compound & symmetry & case & method & energy given off on taking up solid Ag [eV per Ag atom] & first-step mass gain due to Ag uptake [%] & −ΔE_rxn for O2 uptake [eV per molecule] & O2 uptake by weight in the first reaction step [%] \\
\hline
tantalum(II) oxide & Pm-3m, No. 221 & species: Ag O2 & r2SCAN & 0 & 0.0 & 8.74 & 2.0 \\